Task: estimate the PBEsol ΔSCF on r²SCAN+rVV10 geometries result for a surface Mo atom (bonded to 10 Mo, and to O of the adsorbate; 1.2 Å below the adsorbate-free surface's top heavy atom) beside reacted BuPO3H2 (split into C4H10O3P (on Mo) and H (on O)) on (110) surface of molybdenum with a 2×1 superstructure of oxygen in threefold hollows at half-monolayer coverage (coverage 0.55 per nm²) (remark: its lab check passed, but had no case like this; other products may be lower).
Answer: BE(Mo 3d5/2) relative to the Fermi edge with single-line experimental calibration 227.76 eV and Mo 3d5/2 binding energy shift relative to the substrate peak -0.14 eV